DFT results

## monoclinic Pb2MgMoO6 (C2/m, No. 12)
GGA-PBE results
shortest interatomic distance involving Pb: 2.590 Å

## rhombohedral Pb2SnHfO6 (R3m, No. 160)
GGA-PBE results
remark: doubtful
shortest interatomic distance involving Pb: 2.484 Å

## rhombohedral Pb2SnTiO6 (R3m, No. 160)
GGA-PBE results
remark: doubtful
shortest interatomic distance involving Pb: 2.455 Å

## monoclinic ordered PbS0.5Se0.5 (C2/m, No. 12)
r²SCAN results
shortest interatomic distance involving Pb: 2.999 Å